Simulation summary

| crystal | symmetry | case | theory | result | lab value |
|---|---|---|---|---|---|
| WSi₃C₄ | #38 | (001) biaxial strain, ε = -3% | r²SCAN | lowest Γ-point phonon frequency excluding acoustic modes (imaginary reported as negative) 141.0 cm-1 | - |
| HgCdC4N4S4 | I-4 | +3% uniaxial strain along [100] | PBEsol | lowest Γ-point phonon frequency excluding acoustic modes (imaginary reported as negative) 30.73 cm-1; average ε∞ 3.425; static refractive index n(0) averaged over directions 1.851 | unstrained HgCdC4N4S4 (I-4): refractive index = 1.924 (at 1060 nm, in the basal plane, 300 K) |
| FeB-type titanium monosilicide | #62 | - | PBEsol | lowest Γ-point phonon frequency excluding acoustic modes (imaginary reported as negative) 170.8 cm-1 | - |
| Sn₂Pb₃Se₂Te₃ | #160 | -0.8% strain applied along the [11̄00] axis | r²SCAN | lowest Γ-point phonon frequency excluding acoustic modes (imaginary reported as negative) -31.13 cm-1 | - |